First-principles data

- gallium nitride, F on the N site paired with F on the N site, charge +1, spin 1/2, about C1 symmetry, nucleus: Ga with 3 N at 1.97 to 1.99 Å and 1 Ga at 2.51 Å, 3.13 Å from the atom with the most spin: HSE06 hybrid DFT (remark: this charge is never the stable one; the sign means little, as η is near 1) ⁶⁹Ga quadrupole coupling constant 20.3 MHz, EFG asymmetry parameter η 0.96